r²SCAN gives the asymmetric 52.2° Σ75 CSL boundary (3 4̄ 0)/(2 1̄1 10) decorated with oxygen in NiAl (structure type CsCl) (lowest-energy decoration found, 4.88 solute atoms per nm²) (remark: not checked against measurements; the solute changed the boundary's structure; counted from an added atom in the bulk, though it's lower there on a host's site; a lower structure may exist) a segregation energy from an interstitial site in bulk NiAl (negative if bound) (mean per solute atom) of -3.08 eV.